Relaxed structures from a DFT study of H2O adsorbed on Rh(111) precovered with 3.0 PF3 per nm²

They can include metastable forms and reference structures, such as a clean host or a free molecule. Learned potentials proposed many of the starting structures, and made any amorphous part.

A slab (F9H2OP3Rh64), relaxed in rev-vdW-DF2 with the first 32 atoms held:
79
Lattice="10.7803 0 0 -5.3901 9.336 0 0 0 22.5" pbc="T T F"
Rh 0 1.556 6
Rh 2.695 1.556 6
Rh 5.39 1.556 6
Rh 8.085 1.556 6
Rh -1.347 3.89 6
Rh 1.347 3.89 6
Rh 4.043 3.89 6
Rh 6.738 3.89 6
Rh -2.695 6.224 6
Rh 0 6.224 6
Rh 2.695 6.224 6
Rh 5.39 6.224 6
Rh -4.043 8.558 6
Rh -1.348 8.558 6
Rh 1.348 8.558 6
Rh 4.043 8.558 6
Rh 1.347 0.778 8.2
Rh 4.043 0.778 8.2
Rh 6.738 0.778 8.2
Rh 9.433 0.778 8.2
Rh 0 3.112 8.2
Rh 2.695 3.112 8.2
Rh 5.39 3.112 8.2
Rh 8.085 3.112 8.2
Rh -1.347 5.446 8.2
Rh 1.347 5.446 8.2
Rh 4.043 5.446 8.2
Rh 6.738 5.446 8.2
Rh -2.695 7.78 8.2
Rh 0 7.78 8.2
Rh 2.695 7.78 8.2
Rh 5.39 7.78 8.2
Rh 5.387 0.008 10.377
Rh 8.079 0.008 10.356
Rh 1.351 2.342 10.361
Rh 4.043 2.339 10.377
Rh 6.727 2.335 10.384
Rh 9.416 2.338 10.357
Rh -0.008 4.673 10.361
Rh 2.697 4.679 10.385
Rh 5.393 4.67 10.357
Rh 8.074 4.664 10.377
Rh -1.344 7.004 10.36
Rh 1.345 7.003 10.38
Rh 4.035 6.995 10.374
Rh 6.726 7.003 10.372
Rh -2.708 9.33 10.384
Rh 5.386 9.33 10.382
Rh 8.095 1.544 12.521
Rh -0.014 1.577 12.521
Rh 2.667 1.571 12.519
Rh 1.328 3.885 12.527
Rh 4.041 3.893 12.53
Rh -0.001 6.236 12.519
Rh 5.369 6.231 12.506
Rh -1.353 8.55 12.518
Rh 1.342 8.569 12.523
Rh 4.026 8.579 12.516
Rh -1.337 3.88 12.607
Rh 6.721 3.908 12.61
Rh -2.686 6.238 12.567
Rh -4.047 8.562 12.606
Rh 5.381 1.559 12.708
Rh 2.688 6.23 12.711
P -2.62 4.791 14.418
P 5.302 1.479 14.847
P 2.681 6.295 14.844
O -4.095 8.458 14.838
H -3.935 7.523 15.1
H 5.77 8.652 15.121
F 8.043 3.477 15.347
F -1.414 5.42 15.29
F 7.015 5.587 15.313
F 4.204 0.586 15.546
F 6.547 0.937 15.644
F 1.499 6.999 15.613
F 3.873 7.019 15.608
F 5.058 2.797 15.673
F 2.704 4.953 15.667

A slab (F9H2OP3Rh64), relaxed in rev-vdW-DF2 with the first 32 atoms held:
79
Lattice="10.7803 0 0 -5.3901 9.336 0 0 0 22.5" pbc="T T F"
Rh 0 1.556 6
Rh 2.695 1.556 6
Rh 5.39 1.556 6
Rh 8.085 1.556 6
Rh -1.347 3.89 6
Rh 1.347 3.89 6
Rh 4.043 3.89 6
Rh 6.738 3.89 6
Rh -2.695 6.224 6
Rh 0 6.224 6
Rh 2.695 6.224 6
Rh 5.39 6.224 6
Rh -4.043 8.558 6
Rh -1.348 8.558 6
Rh 1.348 8.558 6
Rh 4.043 8.558 6
Rh 1.347 0.778 8.2
Rh 4.043 0.778 8.2
Rh 6.738 0.778 8.2
Rh 9.433 0.778 8.2
Rh 0 3.112 8.2
Rh 2.695 3.112 8.2
Rh 5.39 3.112 8.2
Rh 8.085 3.112 8.2
Rh -1.347 5.446 8.2
Rh 1.347 5.446 8.2
Rh 4.043 5.446 8.2
Rh 6.738 5.446 8.2
Rh -2.695 7.78 8.2
Rh 0 7.78 8.2
Rh 2.695 7.78 8.2
Rh 5.39 7.78 8.2
Rh 0.005 0.005 10.362
Rh 8.079 0.004 10.377
Rh 1.345 2.343 10.374
Rh 4.039 2.342 10.354
Rh 6.732 2.334 10.377
Rh 9.423 2.334 10.377
Rh -2.694 4.678 10.359
Rh -0.001 4.672 10.373
Rh 2.682 4.664 10.378
Rh 5.377 4.68 10.373
Rh -1.354 7.013 10.382
Rh 1.347 7.001 10.355
Rh 4.04 6.995 10.376
Rh 6.727 6.999 10.379
Rh -2.698 9.334 10.381
Rh -0.013 9.334 10.372
Rh -0.008 1.549 12.518
Rh 2.689 1.569 12.522
Rh 5.373 1.576 12.515
Rh -1.372 3.902 12.52
Rh 4.042 3.884 12.523
Rh 6.737 3.889 12.514
Rh -2.695 6.217 12.527
Rh -0.008 6.231 12.523
Rh 2.673 6.24 12.525
Rh -4.063 8.575 12.525
Rh 1.353 8.552 12.512
Rh 4.033 8.568 12.52
Rh 8.076 1.557 12.595
Rh 1.336 3.895 12.71
Rh 5.384 6.227 12.709
Rh -1.349 8.568 12.709
P 1.272 3.886 14.843
P 5.389 6.197 14.84
P -1.294 8.648 14.836
O 8.024 1.524 14.856
H 7.175 1.109 15.115
H 7.966 2.456 15.148
F 3.047 0.178 15.636
F 0.198 3.003 15.6
F 6.013 4.96 15.613
F 1.012 5.231 15.63
F 4.027 6.258 15.639
F 6.144 7.33 15.644
F 0.007 9.214 15.579
F 2.537 3.41 15.66
F -1.424 7.325 15.687

A slab (F9H2OP3Rh64), relaxed in rev-vdW-DF2 with the first 32 atoms held:
79
Lattice="10.7803 0 0 -5.3901 9.336 0 0 0 22.5" pbc="T T F"
Rh 0 1.556 6
Rh 2.695 1.556 6
Rh 5.39 1.556 6
Rh 8.085 1.556 6
Rh -1.347 3.89 6
Rh 1.347 3.89 6
Rh 4.043 3.89 6
Rh 6.738 3.89 6
Rh -2.695 6.224 6
Rh 0 6.224 6
Rh 2.695 6.224 6
Rh 5.39 6.224 6
Rh -4.043 8.558 6
Rh -1.348 8.558 6
Rh 1.348 8.558 6
Rh 4.043 8.558 6
Rh 1.347 0.778 8.2
Rh 4.043 0.778 8.2
Rh 6.738 0.778 8.2
Rh 9.433 0.778 8.2
Rh 0 3.112 8.2
Rh 2.695 3.112 8.2
Rh 5.39 3.112 8.2
Rh 8.085 3.112 8.2
Rh -1.347 5.446 8.2
Rh 1.347 5.446 8.2
Rh 4.043 5.446 8.2
Rh 6.738 5.446 8.2
Rh -2.695 7.78 8.2
Rh 0 7.78 8.2
Rh 2.695 7.78 8.2
Rh 5.39 7.78 8.2
Rh 2.696 0.011 10.381
Rh 8.078 0.006 10.363
Rh 1.353 2.338 10.381
Rh 4.043 2.331 10.398
Rh 6.738 2.34 10.371
Rh 9.42 2.343 10.359
Rh -2.701 4.681 10.377
Rh -0.004 4.668 10.354
Rh 2.695 4.672 10.374
Rh 5.387 4.668 10.356
Rh -1.354 7.004 10.375
Rh 1.345 7.006 10.378
Rh 4.03 6.998 10.382
Rh 6.734 7.003 10.376
Rh -0.001 9.332 10.364
Rh 5.384 9.331 10.361
Rh -0.036 1.557 12.519
Rh -1.348 3.881 12.519
Rh 1.319 3.892 12.517
Rh 4.043 3.9 12.518
Rh 6.723 3.925 12.524
Rh -0.013 6.219 12.522
Rh 5.38 6.231 12.526
Rh 1.336 8.546 12.523
Rh -4.067 8.575 12.52
Rh -1.35 8.564 12.518
Rh 4.043 8.574 12.526
Rh 2.681 1.56 12.604
Rh 5.404 1.564 12.632
Rh 8.087 1.562 12.625
Rh -2.698 6.233 12.707
Rh 2.684 6.222 12.706
P 6.554 1.504 14.543
O 2.622 1.588 14.819
P 2.608 6.155 14.837
P -2.671 6.288 14.843
H 3.544 1.45 15.14
H 2.382 2.495 15.095
F 7.382 0.392 15.341
F 7.075 2.79 15.334
F 5.28 1.314 15.594
F 2.763 4.753 15.585
F -1.769 5.264 15.634
F 6.773 6.064 15.65
F 1.317 6.632 15.608
F -2.194 7.6 15.585
F 3.672 6.944 15.688

A slab (F9H2OP3Rh64), relaxed in rev-vdW-DF2 with the first 32 atoms held:
79
Lattice="10.7803 0 0 -5.3901 9.336 0 0 0 22.5" pbc="T T F"
Rh 0 1.556 6
Rh 2.695 1.556 6
Rh 5.39 1.556 6
Rh 8.085 1.556 6
Rh -1.347 3.89 6
Rh 1.347 3.89 6
Rh 4.043 3.89 6
Rh 6.738 3.89 6
Rh -2.695 6.224 6
Rh 0 6.224 6
Rh 2.695 6.224 6
Rh 5.39 6.224 6
Rh -4.043 8.558 6
Rh -1.348 8.558 6
Rh 1.348 8.558 6
Rh 4.043 8.558 6
Rh 1.347 0.778 8.2
Rh 4.043 0.778 8.2
Rh 6.738 0.778 8.2
Rh 9.433 0.778 8.2
Rh 0 3.112 8.2
Rh 2.695 3.112 8.2
Rh 5.39 3.112 8.2
Rh 8.085 3.112 8.2
Rh -1.347 5.446 8.2
Rh 1.347 5.446 8.2
Rh 4.043 5.446 8.2
Rh 6.738 5.446 8.2
Rh -2.695 7.78 8.2
Rh 0 7.78 8.2
Rh 2.695 7.78 8.2
Rh 5.39 7.78 8.2
Rh 5.383 0.002 10.378
Rh 8.077 0 10.353
Rh 1.352 2.341 10.356
Rh 4.045 2.34 10.372
Rh 6.72 2.335 10.382
Rh 9.415 2.342 10.356
Rh -0.005 4.676 10.358
Rh 2.695 4.679 10.379
Rh 5.386 4.674 10.356
Rh 8.071 4.674 10.372
Rh -4.044 7.008 10.406
Rh -1.357 7.003 10.382
Rh 1.341 7.004 10.38
Rh 4.038 6.996 10.377
Rh -2.7 9.331 10.375
Rh 5.388 9.326 10.373
Rh -0.017 1.578 12.51
Rh 2.668 1.576 12.509
Rh 8.093 1.56 12.526
Rh -1.343 3.871 12.518
Rh 1.329 3.885 12.525
Rh 4.035 3.894 12.527
Rh 6.725 3.893 12.524
Rh -0.005 6.223 12.527
Rh 5.379 6.219 12.525
Rh -1.35 8.561 12.521
Rh 1.344 8.566 12.524
Rh 4.023 8.58 12.516
Rh -4.062 8.583 12.596
Rh 5.381 1.559 12.711
Rh -2.692 6.213 12.711
Rh 2.689 6.228 12.706
P 5.293 1.513 14.838
P -2.593 6.008 14.838
P 2.715 6.261 14.838
O -4.143 8.773 14.874
H 1.834 0.18 15.122
H -5.054 9.061 15.081
F -1.852 4.766 15.483
F 6.145 0.453 15.644
F 3.907 1.238 15.58
F 3.218 4.996 15.639
F 1.378 6.494 15.645
F 3.596 7.339 15.601
F 5.705 2.785 15.676
F 6.859 5.9 15.682
F -1.875 7.126 15.694

A slab (F9H2OP3Rh64), relaxed in rev-vdW-DF2 with the first 32 atoms held:
79
Lattice="10.7803 0 0 -5.3901 9.336 0 0 0 22.5" pbc="T T F"
Rh 0 1.556 6
Rh 2.695 1.556 6
Rh 5.39 1.556 6
Rh 8.085 1.556 6
Rh -1.347 3.89 6
Rh 1.347 3.89 6
Rh 4.043 3.89 6
Rh 6.738 3.89 6
Rh -2.695 6.224 6
Rh 0 6.224 6
Rh 2.695 6.224 6
Rh 5.39 6.224 6
Rh -4.043 8.558 6
Rh -1.348 8.558 6
Rh 1.348 8.558 6
Rh 4.043 8.558 6
Rh 1.347 0.778 8.2
Rh 4.043 0.778 8.2
Rh 6.738 0.778 8.2
Rh 9.433 0.778 8.2
Rh 0 3.112 8.2
Rh 2.695 3.112 8.2
Rh 5.39 3.112 8.2
Rh 8.085 3.112 8.2
Rh -1.347 5.446 8.2
Rh 1.347 5.446 8.2
Rh 4.043 5.446 8.2
Rh 6.738 5.446 8.2
Rh -2.695 7.78 8.2
Rh 0 7.78 8.2
Rh 2.695 7.78 8.2
Rh 5.39 7.78 8.2
Rh -0.003 0.011 10.399
Rh 2.68 0 10.381
Rh 5.387 0.007 10.374
Rh 8.085 0.005 10.358
Rh 1.349 2.341 10.363
Rh 4.037 2.336 10.375
Rh 6.726 2.328 10.376
Rh 9.423 2.343 10.371
Rh -0.003 4.664 10.364
Rh 2.689 4.674 10.38
Rh 5.387 4.672 10.354
Rh 8.077 4.66 10.357
Rh -1.344 7.007 10.362
Rh 1.35 7.002 10.381
Rh 4.034 7.008 10.375
Rh 6.725 7.015 10.38
Rh 8.053 1.548 12.524
Rh 2.679 1.565 12.518
Rh 1.357 3.903 12.519
Rh 4.043 3.896 12.523
Rh 6.731 3.909 12.52
Rh -2.685 6.207 12.517
Rh -0.027 6.234 12.528
Rh 5.402 6.217 12.514
Rh -1.355 8.549 12.52
Rh 1.338 8.562 12.525
Rh 4.021 8.569 12.519
Rh -0.023 1.578 12.632
Rh -1.363 3.907 12.628
Rh -4.046 8.558 12.604
Rh 5.375 1.561 12.706
Rh 2.696 6.23 12.707
P -0.543 2.605 14.544
P 5.304 1.577 14.842
P 2.782 6.212 14.837
O -4.046 8.501 14.82
H 1.007 0.034 15.14
H 6.065 7.843 15.098
F 8.863 2.401 15.33
F -0.012 3.886 15.341
F 3.929 1.342 15.583
F 0.266 1.608 15.599
F 5.743 2.874 15.624
F 3.016 4.859 15.614
F 3.915 7.054 15.584
F 6.162 0.535 15.656
F 1.565 6.74 15.685
